Computed values

r2SCAN ΔSCF on r2SCAN+rVV10 geometries predicts that a Hf atom (in C7H12HfNO; bonded to O, N and 5 C, and to 3 O of the surface) of the adsorbed product of the step O-Hf(C5H5)(NMe2)2* + H2O → O-Hf(C5H5)(NMe2)(OH)* + HNMe2 (earlier: HfCp(NMe2)3 binds at O-H and loses NMe2 as HNMe2) on OH-terminated m-HfO2(001) (7.6 bridging OH nm⁻²) (coverage 0.95 per nm²) (remark: its lab check passed, but had no case like this; its calibration, in a metal, may not carry over; the product may have lower forms; less sure for a transition metal in a compound) has a core-level Hf 4f7/2 binding energy (from the vacuum level of the adsorbate-free surface, calibrated to one measured line) of 21.56 eV.
r2SCAN with half a core hole predicts that an O atom (neighbours Ga at 1.79 Å (which has 4 O), Zn at 1.89 Å (4 O), Zn at 1.98 Å (4 O)) in amorphous ternary oxide containing gallium and zinc in a mole ratio of 2 to 1 (defect-free, quenched sample 7, 1 eV broadening, energy scale calibrated to ZnO's measured peak) (remark: such values missed their lab check; a learned potential made the glass) has an onset of the O K-edge absorption (where the cross-section reaches 0.25 Mb) of 532.37 eV, a centroid of the O K-edge absorption (over 528 to 548 eV) of 539.10 eV, a peak energy of the O K-edge absorption (1st of 2 peaks) of 536.4 eV and a peak energy of the O K-edge absorption (2nd of 2 peaks) of 546.1 eV.
r2SCAN gives an arsenic substitutional on oxygen in rutile SnO2 (P42/mnm, no. 136) (charge +5, As relaxed off the site, like an interstitial beside a vacancy) (remark: its structure depends on the supercell's size) a distance from As to O (the 2 nearest O among the neighbors of As and of its starting site) of 1.79 Å, a stretching force constant between As and O (the 2 nearest O among the neighbors of As and of its starting site) of 15.8 eV/Å², a distance from As to O (the 3rd nearest O among the neighbors of As and of its starting site) of 1.85 Å, a stretching force constant between As and O (the 3rd nearest O among the neighbors of As and of its starting site) of 11.4 eV/Å², a distance from As to Sn (the 2 nearest Sn among the neighbors of As and of its starting site) of 3.23 Å and a stretching force constant between As and Sn (the 2 nearest Sn among the neighbors of As and of its starting site) of 2.4 eV/Å².
r2SCAN ΔSCF on r2SCAN+rVV10 geometries gives a Ru atom (bonded to 4 O, and to As of the surface) of intact adsorbed RuO4 on bare GaAs(110) surface (coverage 0.74 per nm²) (remark: not checked against measurements; partly dissociated, with a bond stretched by over 18%; a bond of the surface opens; less sure, as electrons probably drifted into a level that the hole pulls down; less sure for a transition metal in a compound) a core-level Ru 3d5/2 binding-energy shift (relative to Ru bonded to 4 O in gaseous RuO4) of -7.27 eV and a final-state (screening) part of the Ru 3d5/2 shift (relative to Ru bonded to 4 O in gaseous RuO4) of -3.65 eV.
ωB97M-V//r2SCAN+rVV10 predicts that acetylacetone (enol) adsorbed on α-quartz SiO2(10-10) with 7.6 vicinal silanols per nm² (coverage 0.76 per nm², intact) (remark: the same calculation in r2SCAN+rVV10 missed its lab check) has an adsorption energy (negative if bound) of -0.83 eV.
r2SCAN+rVV10//rev-vdW-DF2 predicts that the elementary step AlH(CH3)2* → Al(CH3)2* + H* on RhAl(110) (Al/Rh termination, Rh precoverage 15.8 nm⁻²) (1.01 nm² cell) (remark: the same calculation in rev-vdW-DF2 missed its lab check on clean surfaces' barriers; an adsorbed state may be short-lived; the top lies below the separated reactants or products) has a reverse activation barrier from the separately adsorbed products of -0.09 eV.
optB88-vdW//rev-vdW-DF2 gives Al(Me-amd)(C2H5) adsorbed on Al/Cu-terminated θ-CuAl2(101) (Me-amd: N,N'-dimethylacetamidinate) (remark: the same calculation in rev-vdW-DF2 missed its lab check) a formation energy (against Al(s), CH4(g), NH3(g) and H2(g)) of 3.17 eV.
PBEsol on rescaled r2SCAN geometries predicts that a free-standing 0.68 nm thick (112) film of NbAs (I41md) (6 atomic layers, unlike faces with the top one Nb-terminated, with 3.2 Cl atoms/nm² adsorbed in an ordered layer on the top face) (remark: functionals differ widely on its moments) has a largest atomic magnetic moment of 0.31 μB, a lowest atomic magnetic moment (negative if opposed to the largest) of -0.01 μB and a net sum of the atomic magnetic moments (per 13-atom cell) of 0.57 μB.
PBEsol gives NiSi (Pnma, no. 62) (MnP-type structure, axes b < a < c, in hydrostatic tension) (remark: not checked against measurements; not well converged with the k-mesh, so an early peak may not be real; in r2SCAN an instability sets in before the peak) an ideal hydrostatic tensile strength (first peak of the true stress) of 26.2 GPa and an engineering mean linear strain at the peak stress of 10 %.
r2SCAN ΔSCF on r2SCAN+rVV10 geometries gives an O atom (in CH3O; bonded to C, and to 3 W of the surface) of the adsorbed product of the step MeOH → OMe* + H* (MeOH dissociates at a bond to H) on p(2×1)-O/W(110) (0.5 ML, threefold hollow) (coverage 0.88 per nm²) (remark: not checked against measurements; the product may have lower forms) a core-level O 1s binding-energy shift (relative to O bonded to H and C in gaseous MeOH, after adding the adsorbate-free surface's work function) of -1.74 eV, an initial-state part of the O 1s shift (relative to O bonded to H and C in gaseous MeOH, after adding the adsorbate-free surface's work function) of 2.74 eV and a final-state (screening) part of the O 1s shift (relative to O bonded to H and C in gaseous MeOH, after adding the adsorbate-free surface's work function) of -4.48 eV.
r2SCAN on HSE06 geometries predicts that Na on Mg's site next to a vacancy of Mg in MgO (Fm-3m) (charge +1, spin 2, about C2v symmetry, nucleus: O with 6 Mg at 2.06 to 2.14 Å, 5.83 Å from the atom with the most spin, mean of 2 alike) has a quadrupole coupling eQVzz/h of ¹⁷O of -0.76 MHz and a net spin on the atom (in its Voronoi cell) of 0.042 electrons.
r2SCAN+rVV10 predicts that the reaction O-InCl2* + H2O → O-InCl(OH)* + HCl (co-reactant's ligand exchange; following O-H* + InCl3 → O-InCl2* + HCl; the grafted In is bonded to one O and two OH of the surface) on hydroxyl-covered β-Ga2O3(010) surface bearing 5.8 terminal and 5.8 bridging OH groups nm⁻² (1.37 nm² cell) has a length of the new In-O bond in the product of 2.12 Å.
RPBE on r2SCAN geometries predicts that vacancy-assisted diffusion of substitutional indium on nitrogen sites in TiTaN2 (I41/amd, no. 141) (an ordered alloy) (remark: the same calculation in r2SCAN missed its lab check) has an activation energy of diffusion at a fixed vacancy concentration of 1.35 eV.
r2SCAN on HSE06 geometries predicts that an osmium substitutional on aluminum in alpha-Al2O3 (charge +2, spin 3/2, about C3 symmetry, nucleus: Al with 6 O at 1.80 to 2.07 Å, 2.9 Å from the atom with the most spin, mean of 3 alike) has a quadrupole coupling eQVzz/h of ²⁷Al of -3.47 MHz and a net spin on the atom (in its Voronoi cell) of 0.004 electrons.
PBEsol gives Ti45Si30O25 (amorphous) (melt-quenched) (remark: a learned potential made the glass) a shortest distance from O to the nearest O of 2.29 Å, a shortest distance from O to the nearest Si of 2.37 Å, a shortest distance from O to the nearest Ti of 1.83 Å, a shortest distance from Si to the nearest Si of 2.30 Å, a shortest distance from Si to the nearest Ti of 2.43 Å and a shortest distance from Ti to the nearest Ti of 2.49 Å.
ωB97X-D3(BJ) predicts that the pre-reaction complex for the gas-phase abstraction reaction TaF5 + GeH3 → TaF4 + GeH3F (doublet) has an entropy at 298 K and 1 bar relative to the separated reactants of -133.5 J/(mol K), a Ta-Ge distance (additional bond between the two reactants) of 3.03 Å, a Ta-Ge Mayer bond order (additional bond between the two reactants) of 0.33, a total Hirshfeld charge on the first reactant's atoms of -0.21 e and a net spin population on the first reactant's atoms of 0.31.
r2SCAN+rVV10 gives HfS2 (P-3m1, no. 164) (1T polytype, in tension along [0001], other stresses relaxed) a true tensile stress (at 1% tensile strain) of 0.34 GPa, a true tensile stress (at 2.5% tensile strain) of 0.74 GPa, a true tensile stress (at 5% tensile strain) of 1.18 GPa, a true tensile stress (at 7.5% tensile strain) of 1.38 GPa, a true tensile stress (at 8.8% tensile strain) of 1.47 GPa and a true tensile stress (at 10% tensile strain) of 1.49 GPa.
r2SCAN+rVV10 gives a single Au adatom on Rh(111) (remark: this method missed its lab check on barriers; the slab's magnetism may be an artefact) a hopping diffusion barrier in the easiest direction of 0.131 eV.
r2SCAN+rVV10 gives the reaction O-SnMe(NMe2)2* + H2O → O-SnMe(NMe2)(OH)* + HNMe2 (co-reactant's ligand exchange; following O-H* + SnMe(NMe2)3 → O-SnMe(NMe2)2* + HNMe2; the grafted Sn is bonded to one O of the surface) on hydroxylated (111) surface of bixbyite-type In2O3, bearing 3.4 bridging OH groups per square nanometre (1.78 nm² cell) (remark: not checked against measurements) an adsorption energy before reaction (negative if bound) of -0.93 eV, a reaction energy (from the separated reactants to the separated products) of -0.37 eV, a reaction energy (from the separated reactants to the adsorbed products, before desorption) of -0.86 eV and a desorption energy of the gaseous product of 0.49 eV.
r2SCAN+rVV10 on r2SCAN geometries predicts that one impact of a neutral 35 eV Ar atom on pristine Si0.5Ge0.5(100) in the p(2×2) asymmetric-dimer configuration (incident along the normal, on a line that passes 0.80 Å from Ge at the top and 1.81 Å from Ge 1.5 Å below the top, slab at 0 K, at the moment of the greatest force on the projectile) (remark: not checked against measurements; one trajectory, not a mean) has a potential energy (relative to the slab at rest and the projectile far away) of 15.48 eV.
HSE06 gives interstitial H (charge 0; as H on metal; nearest metals Zn at 1.7 Å, Zn at 1.8 Å, Ga at 2.9 Å, Zn at 3.4 Å and Zn at 3.5 Å) in amorphous InGaZnO4 (cooled at 3 K/ps) (remark: not checked against measurements; a learned potential made the glass) an energy relative to the mean of the two neighbouring charge states (positive if this form is never stable, counting only the hydride at -1) of 2.47 eV.
HSE06 on r2SCAN geometries predicts that an O atom (bonded to 3 Ga and 1 Zn; 2.88 Å from the defect) at interstitial H (charge -1; as H on metal; nearest metals Ga at 1.6 Å, Ga at 2.1 Å, In at 3.1 Å, Ga at 3.3 Å and Ga at 3.4 Å) in amorphous In-Ga-Zn oxide (In:Ga:Zn = 1:4:1) (remark: such values missed their lab check; a learned potential made the glass; usually not the lowest form at this charge; includes a lasting rearrangement of the glass) has a quadrupole coupling C_Q of ¹⁷O of 2.95 MHz.
HSE06 predicts that the phosphorus–nitrogen complex (P_N–N_i) in wurtzite GaN (charge 0, spin 1/2, about Cs symmetry) has a net spin on all the Ga atoms of 0.07 electrons, a net spin on all the N atoms of 0.33 electrons and a net spin on all the P atoms of 0.60 electrons.
HSE06 ΔSCF gives an O atom (bonded to 3 Al at 1.74 to 1.90 Å; 2.5 Å from the defect's centre; 5.1 Å into the amorphous Al2O3 from the interface) at an O vacancy (charge 0; 5.1 Å into the amorphous Al2O3 from the interface) in a stack of amorphous Al2O3 on an amorphous InGaZnO4 substrate (remark: atoms' shifts narrowly missed their lab check; one small model of the interface) a core-level O 1s binding-energy shift (relative to the mean line inside the amorphous Al2O3 without the defect) of -0.58 eV.
r2SCAN predicts that substitutional Zr on the Si site at the Si-terminated CoSi2(111)/Ta-terminated WC-type TaN(0001) coincidence interface (substituting on the most open Si site, one solute atom per 0.86 nm², matched at 7:12 surface cells, rotated by 10.9°, TaN strained by -2.2% and -2.2%) (remark: not checked against measurements; an idealized interface, with no sites tried inside the TaN) has a segregation energy from a substitutional site in bulk CoSi2 (negative if bound) of 1.21 eV.
r2SCAN+rVV10 gives an unsupported (100) nanosheet comprising 3 cationic layers of orthorhombic Pca21-ZrO2 (polar axis c, bare) (remark: the same calculation in HSE06 missed its lab check; it may have no barrier to the lower form; only metastable; the k-mesh can miss a band edge) an ionisation energy (from the bulk band edge, face with the higher vacuum level) of 7.86 eV and an ionisation energy (from the bulk band edge, face with the lower vacuum level) of 7.62 eV.
transition-state theory on rev-vdW-DF2//r2SCAN+rVV10 predicts that the reaction N-Zr(NEtMe)3* + NH3 → N-Zr(NH2)(NEtMe)2* + HNEtMe (co-reactant's ligand exchange; following N-H* + Zr(NEtMe)4 → N-Zr(NEtMe)3* + HNEtMe; the grafted Zr is bonded to one NH and one NH2 of the surface) on β-Si3N4(0001) with 6.0 NH2 and 6.0 NH per nm² (1.50 nm² cell) (remark: r2SCAN+rVV10 missed its lab check on barriers) has a log10 of the rate constant of crossing the barrier in s⁻¹ (from the adsorbed state, 300 °C) of 6.4 and a log10 of the rate constant of crossing the barrier in s⁻¹ (from the adsorbed state, 400 °C) of 7.4.
r2SCAN predicts that an O atom (bonded to 1 Ga and 2 Zn; 3.82 Å from the defect) at an O vacancy (charge +2; the missing O was bonded to 4 Zn; nearest metals Zn at 2.2 Å, Zn at 2.5 Å, Zn at 2.6 Å, Ga at 3.3 Å and Ga at 3.6 Å) in amorphous 1:1:2 indium-gallium-zinc oxide (remark: not checked against measurements; a learned potential made the glass; without the cell's charged background, about 0.2 eV higher per unit of positive charge; with the core hole its sign may differ) has an initial-state O 1s binding-energy shift (relative to its element's mean in the defect-free film) of -0.68 eV and an initial-state O 1s binding-energy shift (relative to the same atom without the defect) of 0.04 eV.
LAK on r2SCAN geometries predicts that an O atom (bonded to 1 In and 2 Ga; 3.83 Å from the defect) at an O vacancy (charge 0; the missing O was bonded to 3 Ga; nearest metals Ga at 1.9 Å, Ga at 2.2 Å, Ga at 2.4 Å, Ga at 2.6 Å and Ga at 3.9 Å) in amorphous ternary oxide containing indium and gallium in a mole ratio of 1 to 5 (remark: such values missed their lab check; a learned potential made the glass) has a quadrupole coupling C_Q of ¹⁷O of 4.47 MHz.
HISS gives a nitrogen substitutional on oxygen in hafnon (HfSiO4) (net spin 1 μB at charge +2 and 0 μB at charge +1, in a metastable form at charge +2) (remark: one charge is never the lowest (negative U); the same atoms are lower as another defect; the spin is unsure; such values missed their lab check) an emission width at 0 K (electron capture at charge +2) of 0.65 eV.
ωB97M-V//ωB97X-D3(BJ) gives the reactant complex of the gas-phase ligand exchange WOF4 + SiH3N(CH3)2 → WO(N(CH3)2)F3 + SiH3F (singlet) (remark: not checked against measurements) an enthalpy at 298 K relative to the separated reactants of -97.6 kJ/mol.
ωB97M-V/C-PCM//B3LYP-D4 gives water-induced Ge–Si bond scission in aqueous Ge(SiH3)(OH)F-SiH3 (a molecular model of SiGe) (3 further explicit waters, in pure water, associative path) (remark: this method missed its lab check; in ωB97M-V/SMD it lies below a neighboring minimum, so is no barrier from that side) a Gibbs energy of the first transition state relative to the separated reactants (Ge-O forms and 2 H transfers, 25 °C) of 65.9 kJ/mol and a Gibbs energy of the third transition state relative to the separated reactants (2 H transfers, 25 °C) of 158.8 kJ/mol.